With HSE06, we obtain for the Sc_Hf–W_Hf complex in monoclinic hafnia (charge 0, spin 1/2, about C1 symmetry, nucleus: Hf with 7 O at 2.04 to 2.29 Å, 3.39 Å from the atom with the most spin) (remark: hardly checked against measurements for such a metal; the isotropic part lacks core polarization) a principal component of A(¹⁷⁷Hf) with the smallest absolute value of 5.36 MHz, a principal component of A(¹⁷⁷Hf) with the second-largest magnitude of 6.04 MHz and a principal component of A(¹⁷⁷Hf) with the largest absolute value of 7.90 MHz.